Computed values

According to optB88-vdW//rev-vdW-DF2, *NH₃ + *O → *NH₂ + *OH on Rh(100) (remark: not checked against measurements) has a surface reaction energy ΔE, each adsorbate in its own cell of -0.20 eV.
At the r2SCAN ΔSCF on r2SCAN+rVV10 geometries level, a C atom (in C5H14NSi; bonded to 2 H and N, and to 3 Ti of the surface) of reacted SiMe3(NMe2) (split into C5H14NSi (on Ti) and H (on Ti)) on adsorbate-free Ti (0001) facet (at a coverage of 0.84/nm²) (remark: not checked against measurements; other products may be lower) shows a core-level C 1s binding-energy shift (relative to C bonded to 3 H and N in gaseous SiMe3(NMe2), after adding the adsorbate-free surface's work function) of -1.52 eV, an initial-state C 1s CLS (ref.: C bonded to 3 H and N in gas-phase DMATMS, work function Φ of the adsorbate-free surface added) of 1.90 eV and a final-state term of ΔEB(C 1s) relative to C bonded to 3 H and N in gaseous (CH3)3SiN(CH3)2 (adsorbate-free work function φ added to the surface EB) of -3.42 eV.
According to r2SCAN ΔSCF on HSE06 geometries, a Si atom (bonded to 3 O at 1.60 to 1.66 Å and 1 N at 1.78 Å; 2.4 Å from the defect's centre; 1.1 Å into the amorphous SiO2 from the interface at the N face (000-1) of GaN) at an O vacancy (charge +2; 1.3 Å into the amorphous SiO2 from the interface at the N face (000-1) of GaN) in a stack of SiO2 on the polar faces of GaN (remark: atoms' shifts narrowly missed their lab check; one small model of the interface; includes a wider rearrangement of the stack; the frozen core made Si's shifts 12% too large in test molecules) has a ΔEB(Si 2p) referenced to the average line position inside the a-SiO₂ layer without the defect of 0.94 eV.
According to r2SCAN+rVV10, the reaction O-H* + O-Ni(acac)* → (O)2Ni* + Hacac (later ligand exchange; following O-H* + Ni(acac)2 → O-Ni(acac)* + Hacac; the grafted Ni is bonded to one O, one OH and one Si of the surface) on amorphous SiO2 with 4.1 OH per nm² (1.45 nm² cell) (remark: this method missed its lab check on barriers; a second program differs on some of this step's energies; a spin crossing wasn't calculated; a structure isn't fully relaxed; its electronic state is in doubt; one patch of a glass that a learned potential made; the path ends above the lowest product, and the step's own rise may be far lower) has an Ea,overall incl. desorption (largest energy increase from any state to a later one) of 2.94 eV.
At the r²SCAN level, an O atom (bonded to 2 In and 1 Zn; 2.35 Å from the defect) at an O vacancy holding one H (charge -1; as H on metal; the missing O was bonded to 2 In and 2 Zn; nearest metals Zn at 1.7 Å, In at 2.2 Å, Zn at 2.3 Å, In at 2.6 Å and Zn at 3.7 Å) in amorphous oxide with a metal composition of In:Ga:Zn = 3:1:1 (remark: such values missed their lab check; a learned potential made the glass; it may ionize in a larger cell; metals trap two of the electrons, and in HSE06 such forms are almost never as stable as charge +1) shows an oxygen-17 quadrupolar coupling C_Q of 5.38 MHz and a ηQ of 0.40.
At the r²SCAN level, an O atom (bonded to 1 In and 2 Ga; to 2 In and 2 Ga without the defect; 3.87 Å from the defect) at an O vacancy (charge +2; the missing O was bonded to 2 In and 1 Ga; nearest metals Ga at 2.2 Å, In at 2.3 Å, In at 2.4 Å, Zn at 3.0 Å and In at 3.0 Å) in amorphous In-Ga-Zn oxide (In:Ga:Zn = 4:1:1) (remark: such values missed their lab check; a learned potential made the glass; includes a lasting rearrangement of the glass) shows an oxygen-17 quadrupolar coupling C_Q of 6.02 MHz and a ηQ of 0.49.
At the r2SCAN ΔSCF on r2SCAN+rVV10 geometries level, a surface O atom (bonded to 2 Zr, and to Hf of the adsorbate; 0.1 Å above the adsorbate-free surface's top heavy atom) beside intact adsorbed HfI4 on bare monoclinic ZrO2(-111) (coverage 0.75 per nm²) (remark: its lab check passed, but had no case like this) shows an O 1s BE (vs. E_vac of the adsorbate-free surface, one-point calibration to experiment) of 535.27 eV, an O 1s chemical shift referenced to the substrate's own O 1s line of 0.12 eV, an O 1s initial-state shift vs. the substrate line of 0.14 eV and a final-state contribution to the O 1s core-level shift relative to the substrate peak of -0.02 eV.
At the PBEsol on HSE06 geometries level, B on Al's site next to S on N's site in wurtzite AlN in P63mc (charge 0, spin 1/2, about Cs symmetry, nucleus: Al with 4 N at 1.86 to 1.90 Å, 4.81 Å from the atom with the most spin, mean of 2 alike) (remark: this charge is never the stable one; the isotropic part lacks core polarization) shows an isotropic hyperfine parameter a for ²⁷Al of 25.4 MHz and a ²⁷Al anisotropic hyperfine constant b (A∥ = a + 2b) of 0.73 MHz.
At the r2SCAN ΔSCF on r2SCAN+rVV10 geometries level, an N atom (in C2H6N; bonded to 2 C, and to 2 Mo of the surface) of the adsorbed product of the step Ta(NMe2)5 → Ta(NMe2)4* + NMe2* on adsorbate-free Mo (110) facet (at a coverage of 0.89/nm²) (remark: not checked against measurements; the product may have lower forms) shows a core-level N 1s binding-energy shift (relative to N bonded to 2 C and Ta in gaseous Ta(NMe2)5, a mean over 5 such atoms, after adding the adsorbate-free surface's work function) of 0.35 eV, an initial-state part of the N 1s shift (relative to N bonded to 2 C and Ta in gaseous Ta(NMe2)5, a mean over 5 such atoms, after adding the adsorbate-free surface's work function) of 2.44 eV and a final-state (screening) part of the N 1s shift (relative to N bonded to 2 C and Ta in gaseous Ta(NMe2)5, a mean over 5 such atoms, after adding the adsorbate-free surface's work function) of -2.09 eV.
At the HISS level, Ag on C's site in C in Fd-3m (net spin 2 μB at charge -1 and 1 μB at charge -2) (remark: the spin is unsure; this method missed its lab check) shows a trap level Et − Ev (1-/2-) of 4.82 eV and a trap depth Ec − Et (1-/2-) of 1.20 eV.
At the r²SCAN level, the F-43m phase of GaP with Sn-for-Ga substitution at 6.25% of the Ga positions (doping level 1.5×10²¹ cm⁻³) (neutral dopants arranged periodically, fixed undoped r2SCAN cell, without spin-orbit interaction) (remark: not checked against measurements; the sampled k-points may miss some valleys) shows an EF relative to the CB edge (undoped host, equal number of excess electrons, jellium countercharge) of 0.313 eV.
At the optB86b-vdW on r2SCAN geometries level, bismuth diffusion via vacancies in MoN in Pnma (on the Mo site, paired with a V_Mo, axes b < c < a) (remark: not checked against measurements; the perfect host can distort, which makes this less sure; a structure wasn't relaxed in its final electronic state) shows an Eb(solute–vacancy), with Eb > 0 for attraction of 1.23 eV.
According to r2SCAN on HSE06 geometries, a beryllium–manganese defect pair (BeGa–MnGa) in GaN (net charge -1, S = 2 spin state, roughly Cs-symmetric) has a total spin population on the Be atoms of 0.01 electrons, a total spin population on the Ga atoms of 0.11 electrons, a total spin population on the Mn atoms of 3.73 electrons and a total spin population on the N atoms of 0.14 electrons.
According to RPBE ΔSCF on r2SCAN+rVV10 geometries, a surface W atom (bonded to H and 10 W; level with the adsorbate-free surface's top heavy atom; one of 3 alike) beside reacted H2Se (split into Se (on W) and 2 × H (on W)) on adsorbate-free W (110) facet (at a coverage of 0.88/nm²) (remark: its lab check passed, but had no case like this; other products may be lower) has a BE(W 4f7/2) relative to the Fermi edge with single-line experimental calibration of 31.20 eV and a W 4f7/2 chemical shift referenced to the substrate's own W 4f7/2 line of -0.19 eV.
According to PBEsol ΔSCF on r2SCAN+rVV10 geometries, a C atom (bonded to 3 H and Al) of intact adsorbed AlMe2Cl on adsorbate-free Co (0001) facet (at a coverage of 1.19/nm²) (remark: its lab check passed, but had no case like this; partly dissociated, with a bond stretched by over 18%; at best metastable, as a reacted form is lower; the hole is probably overscreened in this small cell) has a BE(C 1s) relative to the Fermi edge with single-line experimental calibration of 283.59 eV.
According to HISS, O on N's site near the interface of pseudomorphic Al0.25Ga0.75N on GaN(0001) (4.2 Å into the GaN from interface 1, the Ga face, (0001), of GaN against Al0.25Ga0.75N) (remark: one site in one model; shallow levels aren't counted) has a stable charge state for EF from EV to EC in GaN of 1 e.
At the transition-state theory on RPBE with r2SCAN+rVV10's prefactor level, an isolated Ru adatom on one Zn layer pseudomorphic with Cu(111) (remark: not checked against measurements; the adatom is only metastable, as it can enter the surface; the adatom is metastable, as it's lower once it enters or rearranges the surface; functionals disagree on its spin; the added element's arrangement is assumed; the prefactor is assumed, and may be tenfold off) shows an exchange rate per path with a surface atom at 25 °C of 0.0024 s⁻¹, an exchange rate per path with a surface atom at 100 °C of 2.6 s⁻¹, an exchange rate per path with a surface atom at 250 °C of 7700 s⁻¹ and an exchange rate per path with a surface atom at 400 °C of 640000 s⁻¹.
According to HSE06, F on O's site next to F on O's site in theta-Al2O3 in C2/m (charge -1, spin 1/2, on the O site with 3 Al at a mean 1.83 Å and the O site with 3 Al at a mean 1.79 Å, about C1 symmetry, nucleus: Al with 2 O at 1.83 to 1.87 Å, 1 F at 1.98 Å and 1 Al at 2.46 Å, with the most spin) (remark: the isotropic part lacks core polarization) has a principal ²⁷Al hyperfine coupling of smallest magnitude of -1.45 MHz, an intermediate-magnitude principal value of the ²⁷Al hyperfine tensor of -2.03 MHz and a largest-magnitude principal component of A(²⁷Al) of 96.0 MHz.
At the rev-vdW-DF2 level, a single H-for-Mo substitution 2.4 Å deep in the Si-terminated (101̄1) slab of hexagonal MoSi₂ (H at the side of the vacancy, vacancy formation included) shows a Δz of H from the topmost clean-surface atoms (positive outward) of -1.55 angstrom, a shift of H from its lattice site of 1.52 angstrom, a shortest H–Mo distance of 1.74 angstrom, a shortest H–Si distance of 1.96 angstrom, a partial charge on H from Bader analysis of -0.33 e and a greatest distance moved by a host atom of 0.29 angstrom.
According to r²SCAN, interstitial iodine (Iᵢ) diffusion in TiSi in Pnma (at the energy minimum I displaces one Si atom and sits on its lattice site) (remark: not checked against measurements; the lowest interstitial has a host atom off its site, which may take a high barrier to reach; in the undisturbed crystal it would dissolve less, bind to vacancies much more strongly and perhaps move faster; the small cell strains the interstitial, raising its energy; the small cell strains the saddle, raising its energy) has an Em (3D diffusion, without ZPE) of 2.59 eV and a ZPE-corrected migration barrier for 3D diffusion of 2.59 eV.
According to PBEsol ΔSCF on r2SCAN+rVV10 geometries, a Cl atom (bonded to 2 Ga of the surface) of reacted SiMe3Cl (split into C3H9Si (on F) and Cl (on Ga)) on fluorinated β-Ga₂O₃(010) (terminal F 2.9 nm⁻², bridging F 8.7 nm⁻²) (at a coverage of 0.73/nm²) (remark: its lab check passed, but had no case like this; the surface is metastable, as it has a lower form; other products may be lower) has a Cl 2p3/2 BE (vs. E_vac of the adsorbate-free surface, one-point calibration to experiment) of 206.56 eV.
According to harmonic transition-state theory on RPBE//rev-vdW-DF2, the reaction Ru(dmpd)2* + H* → Ru(dmpd)* + Hdmpd* on Ru(0001) precovered with 10.1 H per nm² (1.59 nm² cell, Hdmpd: 2,4-dimethyl-1,3-pentadiene, dmpd: 2,4-dimethylpentadienyl) (remark: the barrier may be far too high, as the path may not begin at the reactant's lowest pose; the layer rearranges into a higher form than its reference, and a lower one may exist; the search may have missed a lower arrangement of the layer; the path may rise further; a lower path may have been missed; only an estimate, as no saddle converged; may be too fast, as any rise to the separated fragments isn't counted) has a log10 of the site-normalized forward rate constant in s⁻¹ at unit coverages, 200 °C of -4.6, a log10 of the site-normalized forward rate constant in s⁻¹ at unit coverages, 300 °C of -1.7 and a log10 of the site-normalized forward rate constant in s⁻¹ at unit coverages, 400 °C of 0.4.
At the r2SCAN+rVV10 level, a zero-bias MIM junction of FE ZrO₂(111) (Pca2_1) with Ru(0001) on both sides (6 cation planes thick, hcp Ru strained to fit the film, abrupt single-domain model, polarization counted from cubic fluorite, with 1/2 F added for each outermost cation at its top interface, polarized away from the top interface, planes counted from the interface that the polarization points away from) (remark: not checked against measurements) shows a DOS at the Fermi level in cation layer 1 of 0.025 per eV per cation, a DOS at the Fermi level in cation layer 2 of 0.0012 per eV per cation, a DOS at the Fermi level in cation layer 3 of 0.00012 per eV per cation, a DOS at the Fermi level in cation layer 4 of 0.00031 per eV per cation, a DOS at the Fermi level in cation layer 5 of 0.0055 per eV per cation and a DOS at the Fermi level in cation layer 6 of 0.11 per eV per cation.
According to r²SCAN, an O atom (bonded to 2 In and 1 Ga; 2.34 Å from the defect) at interstitial H (charge -1; as H on metal; nearest metals Ga at 1.6 Å, Ga at 2.9 Å, In at 2.9 Å, In at 3.0 Å and Ga at 3.2 Å) in In-Ga-O in the amorphous phase (In:Ga at. ratio 3:1) (remark: not checked against measurements; a learned potential made the glass; usually not the lowest form at this charge; without the cell's charged background, about 0.2 eV higher per unit of positive charge; with the core hole its sign may differ) has an O 1s BE shift (initial state only) vs. mean O BE of the defect-free film of -0.08 eV and a ΔEB(O 1s, initial state) with respect to the same site in the defect-free cell of -0.13 eV.
According to HSE06, H_i near SiO₂/4H-SiC on the polar (0001) and (0001̄) faces (model 3) (SiO₂/4H-SiC interface 1 (Si face, (0001)), 4.9 Å into the 4H-SiC, bonded to 1 C and 1 Si for q = +1, to 3 Si for q = -1) (remark: one site in one model) has a net spin moment, q = -1 of 0.00 μ_B, a d(H–Si), shortest bond of the H atom, q = -1 of 1.744 angstrom and a partial charge of the hydrogen atom from intrinsic atomic orbitals, charge state -1 of -0.30 e.
At the r2SCAN+rVV10 level, the ligand transfer F* + Zn(C2H5)2 → C2H5* + ZnF(C2H5), which hands C2H5 to a top In atom (originally bonded to 6 F) on (011̄2) facet of InF₃ (periodic surface cell, 1.17 nm² in area) (remark: other bonds change too; the saddle may be that of another motion) shows a C-In separation at the saddle point (bond formed in the reaction) of 3.13 angstrom, a Zn-F separation at the saddle point (bond formed in the reaction) of 2.15 angstrom, a zinc-carbon distance in the transition-state geometry, for the bond that breaks of 1.96 angstrom, a r‡(F-In), shorter of two cleaved bonds of 2.13 angstrom, a F–In distance at the saddle point, longer of two bonds broken by the reaction of 2.23 angstrom and a lower bound for the TS imaginary mode (magnitude) of 97 cm^-1.
According to r²SCAN, an In atom (bonded to 6 O at 2.10 to 2.54 Å) in In-Zn-O in the amorphous phase (In:Zn at. ratio 2:1) (defect-free quenched configuration #5) (remark: such values missed their lab check, which had only other elements; a learned potential made the glass) has a nuclear quadrupole interaction constant C_Q(¹¹⁵In) of 171 MHz and a ηQ of 0.19.
According to HSE06-D3(BJ)//r2SCAN+rVV10, the etch step (*GeH)(*Si)2Si(OH) + HBr(g) → (*GeH)(*Si)2SiBr + H2O(g) (HBr replacing OH) on (100) surface of Si₀.₅Ge₀.₅ whose dimers each carry OH on silicon and H on germanium, on alternate sides of the row (silicon atom with starting bonds of 1.66 Å to oxygen, 2.35 and 2.36 Å to silicon and 2.47 Å to germanium, losing the 1.66 Å bond, 1.22 nm² simulation cell) (remark: not checked against measurements; one random arrangement of the alloy) has a ΔE_ads prior to reaction (< 0 when bound) of -0.48 eV, an overall reaction energy (isolated reactants to isolated products) of -0.46 eV, an energy of reaction from infinitely separated reactants to surface-bound products prior to desorption of -0.82 eV and an E_des of the gaseous product of 0.35 eV.
At the r²SCAN level, an O atom (bonded to 2 Ga and 1 Zn; 2.52 Å from the defect) at an O vacancy (charge +2; the missing O was bonded to 1 Ga and 3 Zn; nearest metals Zn at 2.4 Å, Zn at 2.5 Å, Zn at 2.6 Å, Ga at 2.7 Å and In at 3.1 Å) in amorphous oxide with a metal composition of In:Ga:Zn = 3:2:1 (remark: such values missed their lab check; a learned potential made the glass) shows an oxygen-17 quadrupolar coupling C_Q of 5.27 MHz and a ηQ of 0.52.
According to ωB97M-V//ωB97X-D3(BJ), gaseous W(CH3C(O)O)Cl4 has a ground-state multiplicity of 2.
According to HSE06 on r2SCAN+rVV10 geometries, rock salt GaN with Mg on 12.5% of the cation sites and Mo on 4.17% of the cation sites (stress-free, one quasi-random Ga40Mg6Mo2N48 cell) (remark: not checked against measurements) has a valence-band maximum relative to that of the wurtzite phase, aligned at the anions of -0.08 eV and a lowest unoccupied level relative to that of the wurtzite phase, aligned at the anions of 0.00 eV.
At the rev-vdW-DF2 level, the band of the bend of CH bonded to two C and Ru (the 5th highest in wavenumber of 6 such; 2 modes per cell) at the reacting site after the step RuCp2 → Ru(C5H5)* + C5H5* on p(2×2)-O on Ir(111) at a quarter monolayer in fcc hollows (computational cell 1.0 nm² in area) (remark: such values missed their lab check in r2SCAN+rVV10; the product may have lower forms) shows an intensity-weighted ⟨ν̃_harm⟩ of 880 cm^-1.